## Pt2GeSi [No. 11]
MACE-MPA-0 (machine-learned potential) results
formation energy per atom: -0.60 eV atom⁻¹

## HfTaWC3 [No. 15]
revTPSS results
remark: doubtful: it includes the strain energy of another functional's geometry
formation energy per atom: -0.60 eV atom⁻¹

## MgSn3Zn2O6 [Pm]
PBE+D3(BJ) results
formation energy per atom: -1.41 eV atom⁻¹

## Sn3Si2 [R3m]
SCAN results
remark: doubtful: it includes the strain energy of another functional's geometry
formation energy per atom: 0.20 eV atom⁻¹